DFT results

NiSi(001) contact to Si(001) with bismuth substituted for silicon at the interface, sheet concentration of 1.12×10¹⁴ atoms/cm²; HSE06 hybrid DFT (remark: the contact is strongly strained; a lone dopant may differ; an idealized interface; the same calculation in r2SCAN failed its lab check); ΔE vs. main interface site (Si site, Si interior) 1.47 eV; site energy when replacing a host atom in the third silicon atomic layer, with the main interface site taken as zero 0.49 eV; energy change on moving the impurity from the main interface site to a substitutional site in the first silicon atomic layer 0.00 eV; dopant energy on the Si lattice site in the second NiSi atomic layer from the interface, relative to the primary interface site 0.05 eV; energy difference ΔE (Si site in the bulk-like region of NiSi minus main interfacial site) 2.27 eV
S substituting for Ge or Si at the Si/Si0.75Ge0.25(001) interface, sheet concentration of 1.66×10¹⁴ atoms/cm²; r2SCAN meta-GGA (remark: the alloy is an ordered stand-in); energy difference ΔE (Si site in the bulk-like region of Si0.75Ge0.25 minus main interfacial site) 0.09 eV; energy difference ΔE (Ge site in the bulk-like region of Si0.75Ge0.25 minus main interfacial site) -0.01 eV; E(Ge site, 6th atomic layer of Si0.75Ge0.25) − E(main interface site) -0.01 eV; energy relative to the main interface site (Ge site, third atomic layer of Si0.75Ge0.25) 0.00 eV; dopant energy on the Ge lattice site in the second Si0.75Ge0.25 atomic layer from the interface, relative to the primary interface site 0.00 eV; relative energy when substituting for Si in the first Si0.75Ge0.25 atomic layer (main interface site = 0) 0.05 eV
interstitial H at the GaAs/Ge(110) interface, sheet concentration of 1.46×10¹⁴ atoms/cm²; r2SCAN meta-GGA (remark: another sort of site lies lower); energy of an interstitial in bulk Ge relative to the main interface site 0.13 eV; energy of the interstitial configuration at the interface, measured from the primary interface site 0.00 eV
As replacing Ge or Si at the interface between Si0.75Ge0.25 and the Si(001) substrate, sheet concentration of 1.69×10¹⁴ atoms/cm²; r2SCAN meta-GGA (remark: the alloy is an ordered stand-in); ΔE vs. main interface site (Si site, Si interior) 0.01 eV; substitutional dopant energy in the sixth silicon atomic layer from the interface, referenced to the primary interface site 0.01 eV; site energy when replacing a host atom in the third silicon atomic layer, with the main interface site taken as zero 0.00 eV; energy at the substitutional site in the second Si atomic layer relative to the main interface site 0.00 eV; energy change on moving the impurity from the main interface site to a substitutional site in the first silicon atomic layer 0.04 eV; dopant energy on the Ge lattice site in the second Si0.75Ge0.25 atomic layer from the interface, relative to the primary interface site 0.01 eV
interstitial Na at the GaAs/Ge(110) interface, sheet concentration of 1.46×10¹⁴ atoms/cm²; HSE06 hybrid DFT; energy of an interstitial in bulk Ge relative to the main interface site 0.12 eV; energy of the interstitial configuration at the interface, measured from the primary interface site 0.00 eV; energy of the interstitial configuration in the interior of the GaAs layer, measured from the primary interface site 0.15 eV
Te substituting for Si at the TiSi(101)/Si(001) interface, sheet concentration of 1.69×10¹⁴ atoms/cm²; r2SCAN meta-GGA (remark: a nearly equal site gives another shift; a lone dopant may differ; an idealized interface; this method failed its lab check); energy difference ΔE (Si site in the bulk-like region of TiSi minus main interfacial site) 1.46 eV
chlorine interstitial at the TiSi(010)/Si(110) interface, sheet concentration of 1.59×10¹⁴ atoms/cm²; HSE06 hybrid DFT (remark: another sort of site lies lower; the contact is strongly strained; this method puts another site lower; a lone dopant may differ; an idealized interface; the same calculation in r2SCAN failed its lab check); energy of an interstitial in bulk Si relative to the main interface site 2.19 eV; energy of the interstitial configuration at the interface, measured from the primary interface site -0.11 eV; energy change on moving the impurity from the main interface site to a substitutional site in the first silicon atomic layer -0.89 eV; energy of the interstitial configuration in the interior of the TiSi layer, measured from the primary interface site 4.46 eV
Cd substituting for Al, Ga or In at the In0.5Al0.5As/In0.5Ga0.5As(001) interface, sheet concentration of 1.44×10¹⁴ atoms/cm²; r2SCAN meta-GGA; relative energy when substituting for Al in the first In0.5Al0.5As atomic layer (main interface site = 0) 0.05 eV; energy difference ΔE (In site in the bulk-like region of In0.5Al0.5As minus main interfacial site) 0.22 eV; energy difference ΔE (Al site in the bulk-like region of In0.5Al0.5As minus main interfacial site) 0.11 eV
In0.25Ga0.75As on GaAs(001) with Cu incorporated interstitially at the interface, sheet concentration of 1.56×10¹⁴ atoms/cm²; HSE06 hybrid DFT; energy of the interstitial configuration in the interior of the GaAs layer, measured from the primary interface site 0.13 eV; energy of the interstitial configuration at the interface, measured from the primary interface site 0.00 eV; energy of the interstitial configuration in the interior of the In0.25Ga0.75As layer, measured from the primary interface site -0.11 eV
N in place of Si at the interface of C54-TiSi2(111) on Si(001), 1.12×10¹⁴ per cm²; r2SCAN meta-GGA (remark: another sort of site lies lower; an idealized interface; this method failed its lab check); energy of an interstitial in bulk Si relative to the main interface site 2.35 eV; ΔE vs. main interface site (Si site, Si interior) 2.49 eV; substitutional impurity energy in the seventh atomic plane of silicon, referenced to the principal interface site 2.35 eV; site energy when replacing a host atom in the third silicon atomic layer, with the main interface site taken as zero 0.88 eV; relative energy of the impurity substituting for Si at the interface, referenced to the main interface site 0.47 eV; energy of the interstitial configuration at the interface, measured from the primary interface site -0.07 eV
titanium substitution for nickel at the NiSi(010)/Si(001) interface, sheet concentration of 1.69×10¹⁴ atoms/cm²; r2SCAN meta-GGA (remark: another sort of site lies lower; an idealized interface; this method failed its lab check); energy of an interstitial in bulk Si relative to the main interface site 2.19 eV; dopant energy on the Ni lattice site in the second NiSi atomic layer from the interface, relative to the primary interface site 0.00 eV; energy relative to the main interface site (Si site, third atomic layer of NiSi) -0.08 eV; energy relative to the main interface site (Ni site, third atomic layer of NiSi) 0.89 eV; energy difference ΔE (Ni site in the bulk-like region of NiSi minus main interfacial site) 1.03 eV; energy difference ΔE (Si site in the bulk-like region of NiSi minus main interfacial site) 0.62 eV
interstitial Br at the Si0.75Ge0.25/Si(110) interface, sheet concentration of 1.19×10¹⁴ atoms/cm²; HSE06 hybrid DFT (remark: another sort of site lies lower; the alloy is an ordered stand-in); energy of an interstitial in bulk Si relative to the main interface site 0.09 eV; relative energy when substituting for Ge in the first Si0.75Ge0.25 atomic layer (main interface site = 0) -0.10 eV; energy of the interstitial configuration at the interface, measured from the primary interface site 0.00 eV; energy of the interstitial configuration in the interior of the Si0.75Ge0.25 layer, measured from the primary interface site -0.01 eV
Ni substituting for Ti at the C49-TiSi2(021)/Si(110) interface, sheet concentration of 1.19×10¹⁴ atoms/cm²; HSE06 hybrid DFT (remark: another sort of site lies lower; a nearly equal site gives another shift; the contact is strongly strained; an idealized interface; the same calculation in r2SCAN failed its lab check); energy of the interstitial configuration at the interface, measured from the primary interface site -0.53 eV; relative energy of the substitutional impurity on the Ti site in the third atomic layer of C49-TiSi2, referenced to the main interface site 0.00 eV; ΔE(X_Ti, bulk C49-TiSi2), referenced to the main interface site 1.19 eV
silver contact on silicon, Ag(111)/Si(111), with indium replacing silicon at the interface, sheet concentration of 1.95×10¹⁴ atoms/cm²; r2SCAN meta-GGA (remark: another sort of site lies lower; a lone dopant may differ; an idealized interface; this method failed its lab check); ΔE vs. main interface site (Si site, Si interior) 0.61 eV; substitutional dopant energy in the sixth silicon atomic layer from the interface, referenced to the primary interface site 0.58 eV; site energy when replacing a host atom in the third silicon atomic layer, with the main interface site taken as zero 0.41 eV; energy at the substitutional site in the second Si atomic layer relative to the main interface site 0.20 eV; energy change on moving the impurity from the main interface site to a substitutional site in the first silicon atomic layer 0.00 eV; energy change on moving the impurity from the main interface site to a substitutional site in the first silver atomic layer -1.16 eV
Sn substituting for Si at the PtSi(110)/Si(111) interface, sheet concentration of 1.3×10¹⁴ atoms/cm²; r2SCAN meta-GGA (remark: an idealized interface; this method failed its lab check); ΔE vs. main interface site (Si site, Si interior) 0.91 eV; substitutional dopant energy in the sixth silicon atomic layer from the interface, referenced to the primary interface site 0.87 eV; site energy when replacing a host atom in the third silicon atomic layer, with the main interface site taken as zero 0.73 eV; energy change on moving the impurity from the main interface site to a substitutional site in the first silicon atomic layer 0.49 eV; relative energy when substituting for Si in the first PtSi atomic layer (main interface site = 0) 0.00 eV; energy difference ΔE (Si site in the bulk-like region of PtSi minus main interfacial site) 1.16 eV
interstitial nickel at an abrupt SiO2/Si(001) interface, sheet concentration of 1.69×10¹⁴ atoms/cm²; HSE06 hybrid DFT (remark: energies inside the oxide are probably several eV too high; an idealized interface; this method failed its lab check); energy of an interstitial in bulk Si relative to the main interface site 0.08 eV; energy of the interstitial configuration at the interface, measured from the primary interface site 0.00 eV; energy of the interstitial configuration in the interior of the SiO2 layer, measured from the primary interface site 2.73 eV